Simulation summary

* gas-phase reaction SnH3(vinyl) → SnH2 + C2H4: ωB97M(2)//PBE0-D3(BJ) (remark: not checked against measurements) ΔH(298 K) of reaction 61.9 kJ/mol
* gas-phase reaction SiCl4 + H2O → SiCl3(OH) + HCl: r2SCAN-D4//PBE0-D3(BJ) ΔH(298 K) of reaction -21.3 kJ/mol
* gas-phase silylation Ru(dmpd)2 + SiH4 → Ru(SiH3)(dmpd) + Hdmpd, Hdmpd: 2,4-dimethyl-1,3-pentadiene, dmpd: 2,4-dimethylpentadienyl: PW6B95-D3(BJ)//ωB97X-D3(BJ) (remark: not checked against measurements) molar reaction enthalpy ΔrH at T = 298 K 187.6 kJ/mol
* gas-phase reaction SnH3(tBu) → SnH2 + isobutane: r2SCAN-D4//PBE0-D3(BJ) (remark: not checked against measurements) ΔH(298 K) of reaction 55.0 kJ/mol
* gas-phase reaction Rh(MeCp)(chd) + NH3 → Rh(NH2)(chd) + MeCpH, chd: 1,3-cyclohexadiene: PBE0-D3(BJ) (remark: not checked against measurements) ΔH(298 K) of reaction 199.1 kJ/mol, molar reaction entropy Δ_rS_m at 298 K and 1 bar 47 J/(mol K)
* gas-phase reaction Si(nPr)Cl3 + H2O → SiCl3(OH) + C3H8: ωB97M-V//PBE0-D3(BJ) ΔH(298 K) of reaction -86.0 kJ/mol, ΔG (298 K, 1 bar) -92 kJ/mol, ΔG (500 K, 1 bar) -97 kJ/mol, ΔG (700 K, 1 bar) -103 kJ/mol
* gas-phase reaction CH3C(O)OH + cyclo[OSiH2OSiH2OSiH2] → CH3C(O)OSiH2OSiH2OSiH2OH, second reactant: a molecular model of a siloxane ring of three Si; surface modeled: silica: PW6B95-D3(BJ)//ωB97X-D3(BJ) (remark: not checked against measurements) molar reaction enthalpy ΔrH at T = 298 K -21.9 kJ/mol
* gas-phase reaction AsBr3 + NH3 → AsBr2(NH2) + HBr: r2SCAN-D4//PBE0-D3(BJ) (remark: not checked against measurements) ΔH(298 K) of reaction 50.3 kJ/mol
* gas-phase reaction RhF5 → RhF4 + F: PBE0-D3(BJ) (remark: not checked against measurements) enthalpy change for the reaction at 298 K 143.1 kJ/mol, ΔrS at 298 K, 1 bar 130 J/(mol K)
* the gas-phase reaction ZrH4 + HF → ZrH3F + H2: r2SCAN-D4//PBE0-D3(BJ) (remark: not checked against measurements) ΔH(298 K) of reaction -252.3 kJ/mol
* gas-phase reaction Ga(hfac) + H2O → Ga(OH) + Hhfac, hfac: hexafluoroacetylacetonato: CCSD(T)//PBE0-D3(BJ) (remark: not checked against measurements) ΔH(298 K) of reaction 65.3 kJ/mol
* the gas-phase reaction WCl5 + Si(OH)(NH2)3 → W(OSi(NH2)3)Cl4 + HCl, second reactant: a molecular model of a silanol on nitride; surface modeled: silicon nitride: ωB97M-V//ωB97X-D3(BJ) (remark: not checked against measurements; strong spin-orbit coupling is left out) molar reaction enthalpy ΔrH at T = 298 K -71.6 kJ/mol, Gibbs free energy of reaction at 100 °C and 1 bar -64.6 kJ/mol, Gibbs free energy of reaction at 200 °C and 1 bar -61.8 kJ/mol, Gibbs free energy of reaction at 300 °C and 1 bar -59.0 kJ/mol, Gibbs free energy of reaction at 400 °C and 1 bar -56.0 kJ/mol